optB86b-vdW run on bilayer GaSe-structure In2SeTe in AbbA BaaB stacking with Se faces meeting at the interface (Te-In-In-Se below, Se-In-In-Te above), stacking sequence read from the bottom up, capital letters denote anions (remark: not checked against measurements; sensitive to the choice of valence shells) finished: interlayer spacing between the facing atomic planes = 3.015 Å
LDA run on bilayer of BiTeCl (Te-Bi-Cl from the bottom) on BiTeCl (Cl-Bi-Te from the bottom) in AcB CaB stacking, stacking sequence read from the bottom up, capital letters denote anions (remark: not checked against measurements) finished: interlayer spacing between the facing atomic planes = 2.985 Å, electrostatic potential step (vacuum above minus below) = -54.7 mV, interlayer shear mode of rigid layers = 16.5 cm-1, interlayer breathing mode of rigid layers = 27.8 cm-1, mean electrostatic potential at the upper layer's atoms minus the lower's = -55.8 mV
rev-vdW-DF2 run on heterobilayer of antiparallel GaSe-type AlSe stacked on SnS2 in the AbC AccA configuration, sites labeled bottom to top, uppercase for anions and lowercase for cations, strained to the same lattice parameter (remark: not checked against measurements; sensitive to the choice of valence shells) finished: interlayer spacing between the facing atomic planes = 3.087 Å
optB86b-vdW run on a parallel bilayer of CdI2-type ZnBr2 on ZrSe2 in AbC AbC stacking, sites lettered from the bottom, anions in capitals, strained to a common lattice (remark: not checked against measurements; sensitive to the choice of valence shells) finished: interlayer spacing between the facing atomic planes = 3.123 Å
optB86b-vdW run on PtSSe (Se-Pt-S from the bottom) on PtS2 bilayer with both layers on AbC sites, sites labeled bottom to top, uppercase for anions and lowercase for cations, strained to the same lattice parameter (remark: not checked against measurements; sensitive to the choice of valence shells) finished: interlayer spacing between the facing atomic planes = 2.695 Å
optB86b-vdW run on AbbA BccB-stacked parallel GaSe bilayer, 1 GPa out-of-plane compression, bottom-to-top site notation, anions capitalized (remark: not checked against measurements; sensitive to the choice of valence shells) finished: interlayer spacing between the facing atomic planes = 3.042 Å
optB86b-vdW run on AbC AcB-stacked antiparallel heterobilayer of MgCl2 on ZrS2, sites labeled bottom to top, uppercase for anions and lowercase for cations, strained to the same lattice parameter (remark: not checked against measurements) finished: interlayer spacing between the facing atomic planes = 3.046 Å, electrostatic potential step (vacuum above minus below) = 94.1 mV, interlayer shear mode of rigid layers = 20.2 cm-1, interlayer breathing mode of rigid layers = 42.2 cm-1